Calculated properties

Task: estimate the DFT-r2SCAN result for a neutral Al vacancy in ScAlO3 [R32] (40-atom cell).
Answer: theoretical largest energy gap near the Fermi level 4.283 eV and theoretical energy of the lowest unoccupied state relative to the highest occupied state 0.167 eV

Q: What does DFT-HSE06 give for In5PAs4 [Cm]?
A: The theoretical largest energy gap near the Fermi level is 0.547 eV and the theoretical energy of the lowest unoccupied state relative to the highest occupied state is 0.547 eV.